Computed values

Task: estimate the DFT-r2SCAN result for the (100) surface of Ba₂Sc₂O₅ (barium scandium oxide) (Pbam) (O termination above BaSc and O).
Answer: offset of occupied surface levels above the VB edge 0.16 eV and scalar surface stress ½ Tr f (positive if tensile) 0.8 N/m

Task: estimate the DFT-r2SCAN result for the (010) surface of SrMgF₄ (strontium magnesium fluoride) (Cmc2₁) (F termination above SrF).
Answer: offset of occupied surface levels above the VB edge 0.37 eV and scalar surface stress ½ Tr f (positive if tensile) 0.3 N/m

Task: estimate the DFT-r2SCAN result for the (100) surface of C (Fd3̄m) (C termination above C).
Answer: offset of occupied surface levels above the VB edge 0.18 eV, energy of the lowest unoccupied surface state below the CBM 2.67 eV and scalar surface stress ½ Tr f (positive if tensile) -0.8 N/m

Q: What does DFT-r2SCAN give for the (101̄2) surface of CaPtF₆ (calcium platinum fluoride) (P3̄1c) (2 F termination above 2 F)?
A: The offset of occupied surface levels above the VB edge is 0.49 eV, the energy of the lowest unoccupied surface state below the CBM is 0.36 eV and the scalar surface stress ½ Tr f (positive if tensile) is 1.1 N/m.

Task: estimate the DFT-r2SCAN result for the (100) surface of BaTi₂O₅ (barium titanium oxide) (Pnma) (Ba termination above O and O).
Answer: offset of occupied surface levels above the VB edge 0.13 eV and scalar surface stress ½ Tr f (positive if tensile) -0.3 N/m

Q: What does r2SCAN+rVV10 give for the (210) surface of Sr₃LaP₃ (strontium lanthanum phosphide) (P2₁3) (SrLa termination above P)?
A: The offset of occupied surface levels above the VB edge is 0.17 eV, the energy of the lowest unoccupied surface state below the CBM is 0.77 eV and the scalar surface stress ½ Tr f (positive if tensile) is -0.2 N/m.

Task: estimate the DFT-r2SCAN result for the (010) surface of Sr2TmTaO6 (P21/c) (ending in O over O and SrO) (remark: 4f levels left out).
Answer: offset of occupied surface levels above the VB edge 0.71 eV and scalar surface stress ½ Tr f (positive if tensile) 1.0 N/m

Task: estimate the DFT-r2SCAN result for the (111) surface of Na₅VO₅ (sodium vanadium oxide) (Pbcm) (a half layer of Na₄O₂ termination above 2 Na).
Answer: offset of occupied surface levels above the VB edge 0.43 eV, energy of the lowest unoccupied surface state below the CBM 0.11 eV and scalar surface stress ½ Tr f (positive if tensile) -0.2 N/m

Task: estimate the r2SCAN+U result for the (100) surface of Ni2Te3O8 (C2/c) (ending in half a plane of O over half a plane of Te, half a plane of O and O).
Answer: offset of occupied surface levels above the VB edge 0.18 eV, energy of the lowest unoccupied surface state below the CBM 0.73 eV and scalar surface stress ½ Tr f (positive if tensile) 0.3 N/m

Q: What does r2SCAN+U give for the (100) surface of BaVAs2O8 (P21/c) (ending in O over O, O and BaAs)?
A: The offset of occupied surface levels above the VB edge is 0.49 eV and the scalar surface stress ½ Tr f (positive if tensile) is -0.4 N/m.

Task: estimate the DFT-r2SCAN result for the (010) surface of krauskopfite (BaSi₂O₄(OH)₂·2H₂O) (H (out of OH) termination above O, H, O (out of OH) and H).
Answer: offset of occupied surface levels above the VB edge 0.17 eV, energy of the lowest unoccupied surface state below the CBM 0.17 eV and scalar surface stress ½ Tr f (positive if tensile) 0.6 N/m

Q: What does DFT-r2SCAN give for the (100) surface of beta-K2SO4-type Ba₂O₄Si (Ba termination above 3 O, Si and BaO)?
A: The offset of occupied surface levels above the VB edge is 0.68 eV, the energy of the lowest unoccupied surface state below the CBM is 1.24 eV and the scalar surface stress ½ Tr f (positive if tensile) is 0.4 N/m.